According to rev-vdW-DF2, a neutral N vacancy (next to 2 Ti and 4 Zr) in Hf₃Zr₃Ti₂N₈ (space group Cm) (48 atoms per supercell, pure elements as reference) (remark: doubtful: it includes the strain energy of another functional's geometry) has a formation energy E_f of 3.48 eV.
According to optPBE-vdW, a neutral S vacancy (site 6 of 9) in a sheet of W₂Mo₃S₉Se (30 atoms per supercell, pure elements as reference) (remark: doubtful: it includes the strain energy of another functional's geometry) has a formation energy E_f of 2.77 eV.
According to HSE06, a neutral Ga vacancy in Sc₄Rh₂PtGa (space group R3̄m) (32 atoms per supercell, pure elements as reference) (remark: doubtful: it includes the strain energy of another functional's geometry) has a formation energy E_f of 1.21 eV.
According to r2SCAN, a neutral Na vacancy (site 3 of 3) in Na3MoO3F3 (space group R3) (30-atom cell, from the pure elements) has a formation energy E_f of 5.98 eV.
According to r2SCAN+SOC, a neutral Zn self-interstitial in La₂PdZn₄Ga₃ (space group P4̄m2) (30 atoms per supercell, pure elements as reference) has a formation energy E_f of 1.13 eV.
At the r2SCAN level, a neutral S vacancy (next to 1 Cu) in Ba₂Cu₂HfS₅ (space group C2/m) (30 atoms per supercell, pure elements as reference) shows a formation energy E_f of 3.91 eV.
According to rVV10, a neutral Ge vacancy (next to 2 Ge and 2 Si) in ordered Si₀.₅Ge₀.₅ (space group Imm2) (32-atom supercell, Ge-rich conditions) (remark: doubtful: it includes the strain energy of another functional's geometry) has a formation energy E_f of 2.11 eV.
At the HSE06 level, neutral Rh on the Ir site (site 2 of 3) in Ir₅RhAl₆ (space group Cmmm) (36 atoms per supercell, pure elements as reference) (remark: doubtful: it includes the strain energy of another functional's geometry) shows a formation energy E_f of -0.39 eV.